Ta4CN3(11-20) slab (No. 187), thickness t = 7.4 Å | DFT (PBEsol) | work function: 4.48 eV
Zn3Pt3Sc2Zr (No. 38) | PET-OMAD-S (machine-learned potential) | S-wave velocity of the polycrystalline material: 1.947 km/s | Debye temperature (elastic): 254.5 K
Al3Cu2NiHf2Sc(010) slab (No. 38), thickness t = 22.3 Å | DFT (PBEsol) | density of states N(E) averaged over approximately EF ± 0.2 eV: 0.712 states/eV per atom
ordered YAs0.5Sb0.5(11-20) slab (No. 194), thickness t = 4.2 Å | DFT (PBEsol) | ionization potential: 4.78 eV
Al5AgCoRu3 (No. 8), Ir_Ru center (next to 1 Ag, 7 Al, 2 Co and 4 Ru), 1/9 substitution | DFT (PBEsol) | density of states N(E) averaged over approximately EF ± 0.4 eV: 0.537 states/eV per atom | spin polarization near the Fermi level: -32.37 % | net magnetic moment of the simulation cell (spin only): 6.657 μB | maximum local spin moment: 1.752 μB
Al6Cu4NiRu (No. 99), neutral Va_Al center (site 6 of 6), pure-element reservoirs, 48-atom supercell | PET-OMat-S (machine-learned potential) | energy of formation: 3.27 eV
In7N3P3As (Cm), Si substituting for P (site 1 of 3), 1 in 6 | r2SCAN meta-GGA | cell length a: 13.08 Å | unit-cell edge length b: 3.836 Å | lattice parameter c: 11.91 Å | average distance from the dopant site to its 4 nearest neighbors: 2.559 Å | volume change per atom: 0.434 %
Cd2Mg2S3Se (No. 8), neutral Va_Mg center (next to 4 S), 32 atoms per supercell | MGGAC | net magnetic moment of the simulation cell (spin only): 1.949 μB | maximum local spin moment: 0.366 μB
SnAu3Sb2 (No. 139), Bi_Sn center, 1/5 substitution | HSE06 hybrid DFT (remark: doubtful: it includes the strain energy of another functional's geometry) | ΔE_sub: 0.16 eV
Ti2VN3 (P21/m), (010) surface, 5.9 Å film | r2SCAN meta-GGA | computed band-gap energy: 0.00 eV
rock-salt cadmium sulfide, Te_Cd center, 1/16 substitution | r2SCAN meta-GGA | cell length a: 5.483 Å | average distance from the dopant site to its 6 nearest neighbors: 2.749 Å | volume change per atom: 1.652 %
YSc3In2N6 (P-3m1), neutral H interstitial, 36-atom cell, from the pure elements | PET-OMat-S (machine-learned potential) | energy of formation: 0.95 eV